Computed values

Calculations on the (10-12) surface of Sc2Co3Ga in P-3m1 with DFT (r2SCAN) yield a work function φ of 3.33 eV.